First-principles data

When orthorhombic C2H7N7 (#62) is calculated with r²SCAN+rVV10, the E_above_hull is 190 meV per atom, the cohesive energy per atom is 4.13 eV/atom and the density ρ is 1.40 g/cm^3.

We ran r²SCAN+U on monoclinic Br6 K2 Li1 Pu1 (#14) and found that its E_above_hull is 24 meV per atom and its density ρ is 4.16 g/cm^3.

We ran r2SCAN on orthorhombic Al1 Ba1 Cu1 (#62) and found that its average atomic basin volume of barium from Bader analysis is 30.6 Å³, its average atomic basin volume of copper from Bader analysis is 31.1 Å³ and its average atomic basin volume of aluminum from Bader analysis is 21.0 Å³.

We ran r2SCAN on rhombohedral Al3 Ge1 La2 (#166) and found that its ratio of absorption cross-section to particle volume for a small sphere suspended in water at wavelengths of 400 to 700 nm is 12 μm²/μm³ and its ratio of absorption cross-section to particle volume for a small sphere suspended in water at wavelengths of 700 to 1350 nm is 3.8 μm²/μm³.

When monoclinic Cl6 Cu2 Na1 Rb2 (#12) is calculated with HSE06, the largest sphere-integrated Cu moment magnitude is 0.35 Bohr magnetons.

We ran r²SCAN + spin-orbit coupling on Na3AlP3O9N (P213) and found that its band gap Eg including spin-orbit coupling (r2SCAN) is 5.87 eV.

When orthorhombic Ge3 Se2 Te1 (#36) is calculated with r²SCAN+rVV10, the average atomic basin volume of germanium from Bader analysis is 25.4 Å³, the average atomic basin volume of tellurium from Bader analysis is 39.6 Å³ and the average atomic basin volume of selenium from Bader analysis is 33.1 Å³.

When tetragonal Ir1 Pt2 Zn5 (#139) is calculated with r2SCAN, the Ir 5d PDOS per atom integrated over occupied states is 8.6, the occupied Ir 5d band center relative to the Fermi level is -2.56 eV, the Pt 5d PDOS per atom integrated over occupied states is 9.4, the occupied Pt 5d band center relative to the Fermi level is -3.58 eV, the Zn 3d PDOS per atom integrated over occupied states is 10 and the occupied Zn 3d band center relative to the Fermi level is -7.68 eV.

We ran r²SCAN+rVV10 on triclinic C16H12O2S (#2) and found that its average Bader charge of C is -0.05 e, its average Bader charge of H is 0.07 e, its average Bader charge of O is -1.38 e and its average Bader charge of S is 2.63 e.

We ran HSE06 on tetragonal Ba2 O5 Y2 (#123) and found that its calculated min. direct gap is 3.54 eV and its calculated band gap including spin-orbit coupling is 3.54 eV.

When rhombohedral Li3 Np3 S8 Ti1 (#166) is calculated with r2SCAN, the Ti–S nearest-neighbor distance is 2.50 Å, the Li–S nearest-neighbor distance is 2.70 Å and the Np–S nearest-neighbor distance is 2.76 Å.

We ran r2SCAN on KBaYSi2O7 (P21/c) and found that its density of states effective mass for electrons is 0.51 m0, its effective conduction band density of states (300 K) is 9.2e+18 cm^-3, its E_CB2 − E_CB1 is 0.70 eV, its effective mass of holes is 2.9 m0, its hole density-of-states effective mass is 2.7 m0 and its effective density of states at the valence band edge at 300 K is 1.1e+20 cm^-3.

When triclinic La2 O14 S1 Te4 (#2) is calculated with r2SCAN, the splitting of the top two valence bands is 0.01 eV.

When tetragonal Ga2 La1 Pt1 Rh1 (#129) is calculated with r2SCAN, the average Bader charge of La is 1.63 e, the average Bader charge of Rh is -1.18 e, the average Bader charge of Pt is -1.02 e and the average Bader charge of Ga is 0.28 e.

When BaSrAu2As2 (P-3m1) is calculated with r²SCAN+rVV10, the Au–As nearest-neighbor distance is 2.61 Å, the Sr–Au nearest-neighbor distance is 3.31 Å and the Ba–As nearest-neighbor distance is 3.45 Å.

We ran r2SCAN on hexagonal Ga1 Ge1 Ti6 (#187) and found that its shear modulus is 33.6 GPa, its Young's modulus E is 92.8 GPa, its Poisson's ratio ν is 0.38, its density ρ is 5.56 g/cm^3, its inverse volume compressibility is 131 GPa and its elastic anisotropy (universal index) is 6.7.

When LiSrB9O15 (R3c) is calculated with r2SCAN, the unsigned quadrupole coupling constant (QCC) of Sr is 41.3 MHz and the frequency of the uppermost Sr NQR line is 6.88 MHz.

When SrCa2 (I4/mmm) is calculated with r2SCAN, the (ρλ)_max (worst transport axis) is 16.8 ×10⁻¹⁶ Ω m² and the current spin polarisation P is -5 %.

When tetragonal Ge4 Hf1 Mn2 O12 (#125) is calculated with r²SCAN+U, the density of states effective mass for electrons is 0.39 m0, the effective conduction band density of states (300 K) is 6e+18 cm^-3, the energy difference from the first conduction band to the next with the same spin is 1.06 eV, the effective mass of holes is 14 m0, the hole density-of-states effective mass is 10 m0 and the effective density of states at the valence band edge at 300 K is 8.1e+20 cm^-3.

We ran r²SCAN+rVV10 on tetragonal Ba8 Cl1 Sb5 (#82) and found that its Ba 5p PDOS per atom integrated over occupied states is 6.0, its normalized first moment of the occupied Ba 5p projected density of states about the VBM is -13.54 eV, its Sb 5s PDOS per atom integrated over occupied states is 1.8, its normalized first moment of the occupied Sb 5s projected density of states about the VBM is -7.73 eV, its Sb 5p PDOS per atom integrated over occupied states is 5.0 and its normalized first moment of the occupied Sb 5p projected density of states about the VBM is -0.95 eV.

When tetragonal Br7 Cu2 K1 Tl2 (#139) is calculated with r²SCAN+rVV10, the ΔEf is -0.84 eV/atom.

When monoclinic As1 Ge1 K1 Se3 (#11) is calculated with r²SCAN+rVV10, the Ge–Se nearest-neighbor distance is 2.48 Å, the As–Se nearest-neighbor distance is 2.52 Å and the K–Se nearest-neighbor distance is 3.32 Å.

When monoclinic Ag2 Ca1 Sn2 (#12) is calculated with r2SCAN, the reflection dip wavelength λ_dip is 700 nm and the reflectivity at the dip wavelength is 40 %.

When tetragonal Fe3 Sn1 (#139) is calculated with r2SCAN, the Fe 3d partial density of states at the Fermi level per eV per Fe atom is 0.61, the Sn 5s partial density of states at the Fermi level per eV per Sn atom is 0.040 and the Sn 5p partial density of states at the Fermi level per eV per Sn atom is 0.24.